spinel ZnV2O4
functional: PBEsol
remark: not the ground state
density of states within about 0.4 eV of the Fermi level: 0.655 states/eV per atom
spin polarisation near the Fermi level: 70.75 %
largest spin moment on one atom: 1.499 μB
measured: ordered moment = 0.8 μB (for V)

YBiMo2N6 (C2/c)
functional: MN15-L
mean electron effective mass: 0.71 electron masses